| crystal | space group | system | theory | remark | result |
|---|---|---|---|---|---|
| chalcopyrite CuBSe2 | I-42d | +3% uniaxial strain along [110], other dimensions held | HSE06 | - | calculated band gap 2.40 eV |
| hexagonal ZrO | - | uniaxial strain ε = -0.8% along [1-100] | r2SCAN | - | mean transverse strain 0.195 % |
| trigonal Mg2HgZn3Te6 | P3m1 | - | PBEsol | - | formation energy -0.48 eV per atom |
| L10 NiPt | - | - | r2SCAN | without LO-TO splitting | highest zone-center phonon 235 cm⁻¹ |
| rhombohedral Na2InRhCl6 | R3 | - | DD-r2SCANH | - | magnetic moment 0.20 μB per atom |
| monoclinic P4O2S2TeSe | Cm | - | optB86b-vdW | - | calculated smallest direct gap 1.052 eV |
| CdZrN2 | R-3m | - | r2SCAN+SOC | - | electron effective mass 0.82 electron masses |
| monoclinic ZnCd3S2Te2 | Cm | - | PET-MAD-S 1.6+D3(BJ) (machine-learned potential) | - | formation energy -0.68 eV per atom |
| zinc blende BP | F-43m | uniaxial strain ε = -2% along [110] | r2SCAN | - | energy relative to the unstrained cell 6.219 meV/atom; uniaxial stress, positive in tension -8.532 GPa |
| cubic ordered Mo0.75W0.25 | Pm-3n | - | r2SCAN | - | electron-phonon coupling constant λ 0.381; electrons' mean free path at 300 K 7.005 nm |
| monoclinic Hf2ZrPtS8 | C2/m | - | HSE06 | doubtful | electron effective mass 0.43 electron masses |
| rhombohedral B2AsSb | R3m | - | PET-MAD-S 1.6 (machine-learned potential) | - | volume 15.9 Å³ per atom |